DFT results

compound	symmetry	theory	result
Ca2YGaO	P4/mmm, #123	r²SCAN	resistivity–mean free path product along the worst axis 590 ×10⁻¹⁶ Ω m²
Sr2MgPd4Sn3	P-4m2, #115	r²SCAN	resistivity–mean free path product along the worst axis 24.6 ×10⁻¹⁶ Ω m²
Mg8IrPd2	Immm, #71	r²SCAN	resistivity–mean free path product along the worst axis 20.7 ×10⁻¹⁶ Ω m²
Ta3Nb2V	C2/m, #12	r²SCAN	resistivity–mean free path product along the worst axis 15.9 ×10⁻¹⁶ Ω m²
Ca3RuO6	R-3	r²SCAN	resistivity–mean free path product along the worst axis 116 ×10⁻¹⁶ Ω m²; spin polarization P of the electric current 100 %
YFeCuGe2	I-4m2, #119	r²SCAN	resistivity–mean free path product along the worst axis 25.9 ×10⁻¹⁶ Ω m²
Sr8Bi2Sb3	Cmmm	r2SCAN+rVV10	resistivity–mean free path product along the worst axis 113 ×10⁻¹⁶ Ω m²; spin polarization P of the electric current 21 %
Mn2Ni3As	R-3m, #166	r²SCAN	resistivity–mean free path product along the worst axis 22.3 ×10⁻¹⁶ Ω m²; spin polarization P of the electric current -3 %
LaIr2Zn5	Immm, #71	r²SCAN	resistivity–mean free path product along the worst axis 24.2 ×10⁻¹⁶ Ω m²
Ti3Ni2Rh2	C2/m	r²SCAN	resistivity–mean free path product along the worst axis 20.2 ×10⁻¹⁶ Ω m²
Sc4TiN5	I4/mmm	r²SCAN	resistivity–mean free path product along the worst axis 43.3 ×10⁻¹⁶ Ω m²
Ba2Mg3GaSn4	P-4m2	r²SCAN	resistivity–mean free path product along the worst axis 801 ×10⁻¹⁶ Ω m²
Ca2Zn3Ga4Al	P-4m2, #115	r²SCAN	resistivity–mean free path product along the worst axis 31.9 ×10⁻¹⁶ Ω m²
NiPdGe	P-62m, #189	r²SCAN	resistivity–mean free path product along the worst axis 19.4 ×10⁻¹⁶ Ω m²
Y6Ge2SiSe3	C2/m, #12	r2SCAN+rVV10	resistivity–mean free path product along the worst axis 78.2 ×10⁻¹⁶ Ω m²
ordered ScIn0.2Ga0.8	P4/mmm, #123	r²SCAN	resistivity–mean free path product along the worst axis 60.4 ×10⁻¹⁶ Ω m²
Ba3Ag3Ga8	Immm, #71	r²SCAN	resistivity–mean free path product along the worst axis 26.7 ×10⁻¹⁶ Ω m²
K2Pd3PaS6	Fmmm, #69	r²SCAN	resistivity–mean free path product along the worst axis 440 ×10⁻¹⁶ Ω m²
Cu6Ag	Immm	r²SCAN	resistivity–mean free path product along the worst axis 7.94 ×10⁻¹⁶ Ω m²
Sr2IrAu3Ge4	P-4m2, #115	r²SCAN	resistivity–mean free path product along the worst axis 50.6 ×10⁻¹⁶ Ω m²
ordered TiGa1.5Al1.5	Pmmm, #47	r²SCAN	resistivity–mean free path product along the worst axis 11.2 ×10⁻¹⁶ Ω m²
Na4PaPu3S8	R-3m, #166	r²SCAN	resistivity–mean free path product along the worst axis 355 ×10⁻¹⁶ Ω m²; spin polarization P of the electric current 100 %
Mn3Ti3S8	R-3m, #166	r²SCAN	resistivity–mean free path product along the worst axis 525 ×10⁻¹⁶ Ω m²; spin polarization P of the electric current -100 %
FeCoAlB2	Amm2	r²SCAN	resistivity–mean free path product along the worst axis 35.0 ×10⁻¹⁶ Ω m²; spin polarization P of the electric current 64 %